Simulation summary

Crystal  Symmetry  Case  Method  Remark  Result
IrCu₄Al₃  P3m1, #156  -  MACE-MPA-0 (machine-learned potential)  -  elastic tensor component C44 42.43 GPa; ν (Hill average) 0.337; isotropic aggregate VP 4.870 km/s; transverse acoustic velocity vT in polycrystalline form 2.416 km/s; θD from the mean sound velocity 337.8 K
NaLiIn2Se4  I-4  -  TASK  -  calculated minimum direct band gap 2.993 eV
K₂TiRuC₆  Fm-3m, #225  -  BLYP  -  enthalpy of formation 1.20 eV/atom
RaInO₆I  P312, #149  -  r²SCAN+D4  without LO-TO splitting  highest phonon wavenumber at q = 0 (without LO–TO splitting) 694 1/cm
WCuAl  Imma, #74  on the lattice of TaCuAl  r2SCAN  -  average nearest-neighbor distance 2.596 angstrom; average distance from the W site to its 16 nearest neighbors 2.937 angstrom
Mo₄S₃SeTe₄  P3m1, #156  -  rVV10  -  lowest zone-center optical phonon frequency (negative if imaginary) 15.20 1/cm
LiNbPtZn  F-43m, #216  -  LDA  -  mh* (harmonic average over directions) 0.202 m0; shear modulus (VRH average) 82.69 GPa; polycrystalline Young's modulus (Hill) 216.3 GPa; elastic tensor component C11 239.3 GPa; elastic tensor component C12 161.9 GPa
FeIr3  P2/m  -  PBEsol  -  density of states within about 0.4 eV of the Fermi energy 1.029 states/eV per atom; shear modulus (VRH average) 196.3 GPa; polycrystalline Young's modulus (Hill) 487.8 GPa; maximum local spin moment 2.551 Bohr magnetons; ν (Hill average) 0.242; isotropic aggregate VP 5.439 km/s
Li2Nb2Se3O  P3m1  -  LDA  -  mean atomic volume 15.1 Å³ per atom
half-Heusler TiCoSb  -  -1% uniaxial strain along [110]  optB88-vdW  -  calculated Eg 0.99 eV
AlB₂N₃  Imm2, #44  -1% uniaxial strain along [010]  r2SCAN  -  strain energy per atom 1.473 meV/atom; uniaxial stress (+ tensile, − compressive) -6.191 GPa
ordered AlP₀.₅As₀.₅  P-4m2, #115  -2% biaxial strain in the (110) plane  PBEsol  -  mean atomic volume 21.2 Å³ per atom
ordered Hf₀.₅Ti₁.₅N  Amm2, #38  -  r²SCAN+rVV10  -  enthalpy of formation -1.47 eV/atom
SnSi2  I41/amd  -0.8% biaxial strain in the (110) plane  r2SCAN  -  strain energy per atom 1.329 meV/atom; average in-plane stress (σxx + σyy)/2 (tensile > 0) -1.091 GPa
AgAsO₂  P2₁/m, #11  -  EV93  -  mh* (harmonic average over directions) 1.962 m0
KNa₂PO₄  I-42m, #121  -  PET-OMAD-S (machine-learned potential)  -  lowest zone-center optical phonon frequency (negative if imaginary) 107.5 1/cm